First-principles data

With HSE06 hybrid DFT, we obtain for a (10-10) film of Ta2Co3Sn (about 13 Å thick (on the ordered crystal's own axes)) a near-Fermi-level density of states (DOS, window half-width ≈ 0.2 eV) of 0.647 states/eV per atom.
With r2SCAN meta-GGA, we obtain for Fe4Co4Ni5 (I4/m, No. 87) an a-axis lattice constant of 8.972 angstrom and a unit-cell parameter c of 3.562 angstrom.